DFT results

Compound	Symmetry	Method	Result
Cs3KCu2As2	Pm	r2SCAN+rVV10	average volume of cesium atoms by Bader partitioning 36.8 Å³; average volume of potassium atoms by Bader partitioning 23.4 Å³; average volume of copper atoms by Bader partitioning 22.2 Å³; average volume of arsenic atoms by Bader partitioning 39.7 Å³
Th$_6$CoTl$_2$	P$\bar{6}$2m, #189	r²SCAN	average volume of thorium atoms by Bader partitioning 29.2 Å³; average volume of cobalt atoms by Bader partitioning 20.0 Å³; average volume of thallium atoms by Bader partitioning 31.3 Å³
Ce2O(AsO4)2	Cmce	r²SCAN	average volume of cerium atoms by Bader partitioning 15.7 Å³; average volume of arsenic atoms by Bader partitioning 8.1 Å³; average volume of oxygen atoms by Bader partitioning 17.5 Å³
ScAgZn$_{14}$	Amm2, #38	r²SCAN	average volume of scandium atoms by Bader partitioning 11.2 Å³; average volume of silver atoms by Bader partitioning 18.8 Å³; average volume of zinc atoms by Bader partitioning 15.2 Å³